Calculated properties

ScAg3As2O8 (space group C2/m), at 8 GPa / DFT-r2SCAN / atomic volume: 12.4 A^3/atom
YRhH6 (space group R-3m, no. 166) / PET-OMAD-S (machine-learned potential) / atomic volume: 7.9 A^3/atom
Mg3MnO4 (space group Pm-3m, no. 221) / DFT-HSE06 / atomic volume: 9.7 A^3/atom
ordered Cd0.6Zn0.4Te (space group R3m, no. 160), +1.5% uniaxial strain along [11-20] / Stillinger-Weber (force field) / atomic volume: 31.8 A^3/atom